DFT results

According to RPBE, Co1 Te2 Zn1 (P3̄m1) ([112̄0] axis strained by +1.5%, remaining dimensions unchanged) has an average DOS within approximately ±0.2 eV of the Fermi level of 0.756 states/eV per atom, a ⟨v_F⟩ of 3.927 10⁵ m/s, a strain energy E_s of 1.856 meV/atom and a tension-positive uniaxial stress of 1.881 GPa.
According to LDA, Ag1 Al1 Cu1 Pt1 (Pmmm) (biaxially strained by +2% in the (001) plane, cell otherwise fixed) has an average DOS within approximately ±0.2 eV of the Fermi level of 0.378 states/eV per atom, a ⟨v_F⟩ of 6.887 10⁵ m/s, a strain energy E_s of 13.41 meV/atom and an average of the two in-plane principal stresses (tension taken as positive) of 7.487 GPa.